1. In2Al2PSb3 (Cmm2): GGA-PBEsol aggregate shear-wave velocity VS 2.350 km/s, ΘD (elastic) 253.0 K
2. Cd₃Al₂GaBi₃Te₃ (Cm): GGA-PBEsol aggregate shear-wave velocity VS 1.716 km/s, ΘD (elastic) 178.2 K
3. Sc₄Ni₃PtSe₁₄ (R-3m): PET-OMat-S (machine-learned potential) aggregate shear-wave velocity VS 2.142 km/s, ΘD (elastic) 258.8 K
4. Ba2ZnBiSb (Cmc21): PET-OMat-S (machine-learned potential) aggregate shear-wave velocity VS 1.588 km/s, ΘD (elastic) 156.1 K
5. Ti4Co5Ir3 (Pm): MACE-MPA-0 (machine-learned potential) (remark: doubtful: it relaxed to a cell whose proportions differ from the given one's by over 8%) aggregate shear-wave velocity VS 2.414 km/s, ΘD (elastic) 342.0 K
6. YLuS₃ (Cmcm): GGA-PBEsol aggregate shear-wave velocity VS 1.867 km/s, ΘD (elastic) 227.2 K
7. Fe₂SnPb₃ (Fmm2): SevenNet-l3i5 (machine-learned potential) aggregate shear-wave velocity VS 1.197 km/s, ΘD (elastic) 145.1 K
8. NbMo₃W₂CN₅ (Pm): PET-MAD-S 1.6 (machine-learned potential) aggregate shear-wave velocity VS 3.407 km/s, ΘD (elastic) 520.6 K
9. MoW₂Ni₃P₃ (Amm2): MACE-MPA-0 (machine-learned potential) aggregate shear-wave velocity VS 2.875 km/s, ΘD (elastic) 419.3 K
10. Ge₂BiSbTe₆ (Cm): PET-OMat-S (machine-learned potential) aggregate shear-wave velocity VS 1.594 km/s, ΘD (elastic) 166.5 K
11. La₂Ir₂Ga₃ (C2/m): GGA-PBEsol aggregate shear-wave velocity VS 1.952 km/s, ΘD (elastic) 240.3 K
12. Sc₂TaCo₃ (P4/mmm): GGA-PBEsol aggregate shear-wave velocity VS 2.604 km/s, ΘD (elastic) 355.8 K
13. Ca₄Zn₄AsP₃H₄ (Cm): PET-OMat-S (machine-learned potential) aggregate shear-wave velocity VS 3.433 km/s, ΘD (elastic) 437.1 K
14. MnFe2CoNi6 (P21/m): MEAM (force field) aggregate shear-wave velocity VS 3.032 km/s, ΘD (elastic) 449.8 K
15. Ba3Hf3As5P (Cm): PET-OMat-S (machine-learned potential) aggregate shear-wave velocity VS 2.342 km/s, ΘD (elastic) 259.5 K
16. MgCd3HgSeTe4 (Cm): GGA-PBEsol aggregate shear-wave velocity VS 1.527 km/s, ΘD (elastic) 159.7 K, orientationally averaged effective hole mass (harmonic average) 0.147 m0
17. CdHg₃Zn₆S₁₀ (Pm): Stillinger-Weber (force field) aggregate shear-wave velocity VS 2.339 km/s, ΘD (elastic) 280.1 K
18. Ba2SrMgSi2 (Pmc21): GGA-PBEsol aggregate shear-wave velocity VS 2.246 km/s, ΘD (elastic) 237.4 K
19. Cs₂Ag₄BrCl₅ (Amm2): SevenNet-l3i5 (machine-learned potential) aggregate shear-wave velocity VS 1.034 km/s, ΘD (elastic) 105.9 K
20. KAgReBr₃Cl₃ (P1): MACE-MPA-0 (machine-learned potential) (remark: doubtful: it relaxed to a cell whose proportions differ from the given one's by over 8%) aggregate shear-wave velocity VS 1.017 km/s, ΘD (elastic) 105.4 K
21. Mn3CoNi4Al8 (I4/mmm): rVV10 aggregate shear-wave velocity VS 3.529 km/s, ΘD (elastic) 507.5 K
22. Zr2Mo2SiGe (P21/m): MACE-MPA-0 (machine-learned potential) aggregate shear-wave velocity VS 3.617 km/s, ΘD (elastic) 463.4 K
23. Mg2ZrTiO6 (R3): SevenNet-0+D3(BJ) (machine-learned potential) aggregate shear-wave velocity VS 4.204 km/s, ΘD (elastic) 629.0 K
24. Li₄Y₃LuPt₄Ge₄ (P-43m): PET-OMAD-S (machine-learned potential) aggregate shear-wave velocity VS 1.725 km/s, ΘD (elastic) 226.5 K